Simulation summary

DFT-HSE06 gives K2Na2SrP2 (space group R-3m) a theoretical smallest direct band-gap energy Eg,dir of 1.60 eV.